Simulation summary

Hf-doped Zn2SnO4 (P4122) with 3.12% of the Zn sites substituted (7.7×10²⁰ cm⁻³) (periodically repeated neutral dopants, site with 6 O neighbors, r2SCAN lattice constants of the pristine host, no SOC) was studied in LAK on r²SCAN geometries (remark: not checked against measurements), where its mean energy Ed − Ev of the Hf-derived d level within the conduction band equals 5.30 eV, its lower edge of the Hf d level in the conduction band relative to the VBM equals 4.98 eV, its upper limit of the conduction-band Hf d level above the valence band maximum (VBM) equals 5.71 eV, its Hf d-level filling in the conduction band equals 0.0 % and its degree of localisation on Hf of the Hf d level in the conduction band equals 43 %.